Calculated properties

freestanding (110)-oriented cubic Fm-3m HfO$_2$ thin film with a thickness of 7 cation layers, adsorbates: none, symmetry: constrained by r2SCAN+rVV10 (remark: not checked against measurements; keeps its phase only while its symmetry is held) -> effective coordination number in cation layer 1 (counted from the surface, mean of both faces) 5.8, effective coordination number in cation layer 2 (counted from the surface, mean of both faces) 7.7, effective coordination number in cation layer 3 (counted from the surface, mean of both faces) 7.9, effective coordination number in cation layer 4 (counted from the surface, mean of both faces) 8.0
m-Hf$_{0.5}$Zr$_{0.5}$O$_2$ ($\bar{1}$01) slab in vacuum (P21/c, 8 cation layers), hafnium planes alternating with zirconium planes, each surface having 3 oxygen atom(s) per 35 Å² cell replaced with 2 fluorine atoms apiece by r2SCAN+rVV10 (remark: not checked against measurements) -> effective coordination number in cation layer 1 (counted from the surface, mean of both faces) 5.7, effective coordination number in cation layer 2 (counted from the surface, mean of both faces) 7.2, effective coordination number in cation layer 3 (counted from the surface, mean of both faces) 6.7, effective coordination number in cation layer 4 (counted from the surface, mean of both faces) 6.8
slab model of the orthorhombic Pca21 ZrO$_2$ (001) surface (free-standing, 6 cation layers), polar direction [001], HF taken up on top and bottom (2 each per 27 Å² cell), faces identified by the polarization of the freshly cut slab by r2SCAN+rVV10 (remark: not checked against measurements; the film left that phase as it relaxed, and what it became depends on the search) -> effective coordination number in cation layer 1 (counted from the polarization's positive face) 6.8, effective coordination number in cation layer 2 (counted from the polarization's positive face) 6.7, effective coordination number in cation layer 3 (counted from the polarization's positive face) 6.7, effective coordination number in cation layer 4 (counted from the polarization's positive face) 6.7, effective coordination number in cation layer 5 (counted from the polarization's positive face) 6.7, effective coordination number in cation layer 6 (counted from the polarization's positive face) 6.8